* Sc$_{3}$BO$_{6}$(101) surface (space group Pnma): r²SCAN+rVV10 surface energy per unit area 1.70 J/m2
* Nd$_{2}$(CN$_{2}$)NCl (space group Cmmm), gap: HSE06, wavelength: 589, thickness: 500: r²SCAN+rVV10 with independent particles and HSE06's gap, at 589 nm (remark: 4f levels left out) refractive index at 589 nm (for photon energies below the direct gap) 2.28, double refraction at 589 nm (if that is longer than the direct-gap wavelength) 0.109
* barium lanthanum oxide (Ba$_{2}$La$_{2}$O$_{5}$) (space group P2$_{1}$/c), (001)-oriented surface: r2SCAN (remark: may be polar) surface energy per unit area 1.04 J/m2
* Ta-Mo compound TaMo$_{4}$ (space group I4/m), (132)-oriented surface: r2SCAN electron work function 3.98 eV